Computed values

formula; symmetry; system; theory; remark; result
Si(100)-(2×1), with one H on each dimer atom; -; etch step (*Si)2(*SiH)SiF + HF(g) + NH3(g) → (*Si)2SiF2 + *SiH2 + NH3(g) (HF breaking the Si-Si dimer bond, with NH3 as the proton's relay), 1.18 nm² cell; r2SCAN+rVV10; the saddle covers only a later part of the step; lower bound on the barrier's imaginary frequency along the reaction coordinate at the transition state 202 cm^-1
wurtzite gallium nitride; P63mc, #186; Ga-on-N antisite, charge -2; r2SCAN meta-GGA; such values missed their lab check, which had only other elements; "ΔE_B(Ga 2p) w.r.t. perfect bulk (initial-state approx., 1 atom, 0.0 Å from defect center) -2.08 eV; mean initial-state Ga 2p binding energy shift of 4 atoms at 2.2 Å from the defect centre, relative to the pristine crystal -1.29 eV; ΔE_B(Ga 2p) w.r.t. perfect bulk (initial-state approx., 1 atom, 3.1 Å from defect center) -0.63 eV"
atomic H adsorbed on Rh(111) precovered with 7.9 CO per nm²; -; 1.01 nm² cell; rev-vdW-DF2; -; "net QTAIM charge on the adsorbate -0.11 e; work function change upon adsorption, ΔΦ -0.14 eV; largest harmonic frequency of the adsorbed species 1121 cm^-1"
alpha-titanium; P63/mmc, #194; substitutional Mo dopant; DFT (PBEsol); this method missed its lab check; "P_min, lowest principal value of the elastic dipole tensor P_ij (P > 0 for expansion) -5.8 eV; median of the three elastic dipole tensor eigenvalues (positive when the crystal tends to expand) -2.1 eV; P_1 (elastic dipole principal values ordered P_1 ≥ P_2 ≥ P_3, positive for dilatation of the crystal) 3.4 eV"
amorphous oxide with a metal composition of In:Ga:Zn = 3:1:2; -; Zn atom (bonded to 5 O at 1.94 to 2.29 Å), defect-free, quenched sample 7; r2SCAN with semicore states; "such values missed their lab check; a learned potential made the glass"; ⁶⁷Zn quadrupolar coupling constant C_Q 16.3 MHz
CH2CHC adsorbed on the Al-terminated (110) surface of γ-TiAl; -; -; rev-vdW-DF2; -; "net QTAIM charge on the adsorbate -2.00 e; work function change upon adsorption at one adsorbate per 1.37 nm² -0.18 eV; largest harmonic frequency of the adsorbed species 3108 cm^-1"
Mo2CoB2; Immm, #71; -; PBEsol + Boltzmann transport; the same calculation in r2SCAN missed its lab check; "phonon-limited electrical resistivity along a at 373 K 25.8 μΩ cm; phonon-limited electrical resistivity along b at 373 K 20.1 μΩ cm; c-axis phonon-limited resistivity at 373 K 33.2 μΩ cm; direction-averaged phonon-limited resistivity at 373 K 25.3 μΩ cm"
F-43m SiGe containing 7.3×10²⁰ cm⁻³ of P_Si defects (3.12% of Si sites); -; ordered alloy, periodic array of neutral dopants, at the undoped r2SCAN lattice, no spin-orbit coupling; HSE06 on r2SCAN geometries; this method missed its lab check; "Fermi energy measured from the top of the valence band 1.301 eV; optical m* for n-type carriers 0.379 m0; unscreened free-carrier plasma energy 1.63 eV"